r2SCAN run on GaZr₇C₈ in Fm3̄m, spin-unpolarized finished: formation energy = -0.6 eV/atom
r2SCAN run on NdBa₂SbO₆ in R3̄ finished: formation energy = -2.9 eV/atom
r2SCAN+rVV10 run on AlCuSeS in I2₁2₁2₁ finished: formation energy = -0.8 eV/atom
r2SCAN+rVV10 run on AlTi₃B₄ in P6̄m2 finished: formation energy = -0.9 eV/atom